First-principles data

When Zr6AgSb2 in P-62m is calculated with DFT (r2SCAN), the shear modulus is 57.4 GPa, the Young's modulus is 148 GPa, the Poisson ratio is 0.29, the density is 7.42 g/cm³, the hydrostatic bulk modulus is 116 GPa and the universal anisotropy index is 0.27. When orthorhombic SmTiO3 in Pnma is calculated with r2SCAN+U, the shear modulus is 73.2 GPa, the Young's modulus is 194 GPa, the Poisson ratio is 0.33, the density is 6.79 g/cm³, the hydrostatic bulk modulus is 187 GPa and the universal anisotropy index is 0.23. When Ti6RhZn5 in Immm is calculated with DFT (r2SCAN), the shear modulus is 47.0 GPa, the Young's modulus is 125 GPa, the Poisson ratio is 0.33, the density is 6.52 g/cm³, the hydrostatic bulk modulus is 126 GPa and the universal anisotropy index is 3.6. When beta-SrSi2 is calculated with DFT (r2SCAN), the shear modulus is 42.0 GPa, the Young's modulus is 101 GPa, the Poisson ratio is 0.21, the density is 3.50 g/cm³, the hydrostatic bulk modulus is 56.5 GPa and the universal anisotropy index is 0.34. In experiments on it, the density is 3.51 g/cm³ (α-ThSi2 type, high-pressure high-temperature synthesised form, X-ray diffraction). In experiments on SrSi2 (SrSi2 type, P4332), the bulk modulus is 50.3 GPa. When orthorhombic V2RuGa in Immm is calculated with DFT (r2SCAN), the shear modulus is 87.0 GPa, the Young's modulus is 224 GPa, the Poisson ratio is 0.28, the density is 8.39 g/cm³, the hydrostatic bulk modulus is 170 GPa and the universal anisotropy index is 0.54. When sederholmite (NiSe) is calculated with DFT (r2SCAN), the shear modulus is 42.2 GPa, the Young's modulus is 110 GPa, the Poisson ratio is 0.31, the density is 7.08 g/cm³, the hydrostatic bulk modulus is 95.3 GPa and the universal anisotropy index is 0.07. In experiments on NiSe (P63/mmc), the density is 7.2 g/cm³ (hexagonal, 298 K). When tetragonal HfTiAg2 in P4mm is calculated with DFT (r2SCAN), the shear modulus is 51.8 GPa, the Young's modulus is 136 GPa, the Poisson ratio is 0.31, the density is 10.1 g/cm³, the hydrostatic bulk modulus is 120 GPa and the universal anisotropy index is 1.4. When rhombohedral Mg4Pd2PtAg in R-3m is calculated with DFT (r2SCAN), the shear modulus is 30.5 GPa, the Young's modulus is 83.0 GPa, the Poisson ratio is 0.36, the density is 7.86 g/cm³, the hydrostatic bulk modulus is 99.9 GPa and the universal anisotropy index is 5.3.